First-principles data

quartz (SiO₂) (P3₂21), silicon vacancy (V_Si), most stable configuration of each charge state by hybrid DFT (HSE06) (remark: depends on the cell's size; not checked against measurements) => relaxation volume (charge 0) -20.7 Å³, slope of the formation energy with tensile biaxial strain in the (001) plane (charge 0) -41 meV/%, slope of the formation energy with tensile strain under uniaxial stress along [100] (charge 0, minimum over orientations) -97 meV/%, slope of the formation energy with tensile strain under uniaxial stress along [100] (charge 0, maximum over orientations) 85 meV/%
TiN, substitutional lithium impurity at the titanium site (Li_Ti) by RPBE (remark: not checked against measurements) => relaxation volume -2.1 Å³, slope of the formation energy with tensile biaxial strain in the (001) plane 52 meV/%, slope of the formation energy with tensile strain under uniaxial stress along [100] 21 meV/%